Benchmark for jagüéite (Cu2Pd3Se4)

Density
- calculated, PBEsol: 8.32 g/cm³
- calculated, r2SCAN+rVV10: 8.11 g/cm³
- calculated, r2SCAN: 7.91 g/cm³
- experiment: 8.02 g/cm³ (jagueite, natural, slightly Ag-bearing, X-ray density)